Computed values

Compound  Symmetry  Case  Functional  Remark  Result
monoclinic CuZnAuSiTeSe2S  P21  -  r2SCAN meta-GGA  -  energy of formation -0.35 eV/atom
hexagonal Nb3SeS3  P63/m  -  r²SCAN+rVV10  -  shear modulus 51 GPa; Young's modulus 129 GPa
hexagonal Ga4GeC4  P63mc  (0001) surface  band alignment in G0W0 (on r²SCAN's bands)  -  ionisation energy by G0W0 at the most stable face 4.03 eV; electron affinity by G0W0 2.45 eV
monoclinic dipotassium ditungstate (K2W2O7)  P21/c  -  HSE06 hybrid DFT  -  theoretical least direct gap 4.44 eV; theoretical band gap with spin-orbit coupling 3.80 eV
tetragonal strontium bismuth oxide Sr5Bi2O2  P4/mmm  -  r2SCAN meta-GGA  -  volume 28.9 Å³/atom
orthorhombic sodium yttrium iridium oxide NaYIrO4  Pnma  -  r2SCAN meta-GGA  -  energy of formation -2.14 eV/atom
monoclinic AsTe2  C2/m  -  HSE06 hybrid DFT  -  theoretical band gap 0.00 eV
cubic VFeCoGa intermetallic  F-43m  -  r2SCAN meta-GGA  -  volume 11.9 Å³/atom
LaZrN2  R-3m  -  r2SCAN meta-GGA  -  energy of formation -1.76 eV/atom
YCl  R-3m  -  r²SCAN+rVV10  the magnetic order is undecided  net moment 0.42 μB/atom
monoclinic manganese gallium oxide Mn3Ga2O8  C2/m  -  r²SCAN+U+rVV10  -  shear modulus 71 GPa; Young's modulus 188 GPa
monoclinic MnSb7As24Te48  Cm  -  HSE06 hybrid DFT  -  theoretical band gap 0.00 eV
wurtzite-stannite CZSiS  -  neutral vacant S site, S-rich  r2SCAN meta-GGA  -  defect formation energy 3.03 eV
tetragonal neodymium nickel antimonide Nd5Ni2Sb  I4/mcm  -  r2SCAN meta-GGA  -  mean energy of a set of vacancies 0.74 eV
monoclinic PdSiSe3  C2/m  Au at an interstitial site  a hydrogen-like model (on r²SCAN+rVV10's band mass)  a hydrogen-like estimate  defect's donor level, below the conduction-band bottom 0.08 eV; defect's deepest level, from the nearer band edge 0.08 eV
tetragonal platinum selenide PtSe  P42/m  -  r²SCAN+rVV10  -  net moment 0.00 μB/atom